Rb4Sr2ZrNbO7N in #1 was studied in r²SCAN+rVV10, where its cell volume per atom equals 16.9 Å3/atom.

W8Se11S14 in P-3 was studied in HSE06, where its theoretical electronic band gap equals 1.49 eV.

Hg2Ta2O7 pyrochlore was studied in G0W0@r²SCAN, where its theoretical E_g^G₀W₀ equals 2.06 eV. As measured, Hg2Ta2O7 (Fd-3m) has a band gap of 1.8 eV.

Within the study of a defect (r²SCAN, against HSE06's band edges, with one trapped carrier's self-interaction removed), Ga incorporated on the Ge sublattice in GeO2 (germania) in #141 is found to have an energy of formation of the defect with the Fermi energy at the gap centre, in the growth limit that favours it of 1.17 eV.

LaNiIrAs2 in #129 was studied in r2SCAN, where its E_f equals -0.91 eV/atom.

Y4O4TeF2 in I4/mmm was studied in r2SCAN, where its crystal density equals 5.53 g/cm3, its energy relative to competing phases equals 13 meV per atom and its cohesive energy equals 6.66 eV/atom.

Within the study of adsorption in HSE06 (starting from r²SCAN+rVV10's structures), a (101)-oriented surface of HgAl2S4 in #112 (slab: large) is found to have an adsorption energy E_ads of CO calculated with the HSE06 hybrid functional of -0.65 eV.

Within DD-r²SCANH with spin-orbit coupling, ZnBe3Te4 in #156 is found to have a DD-r²SCANH direct–fundamental gap difference E_g,dir − E_g of 0.45 eV.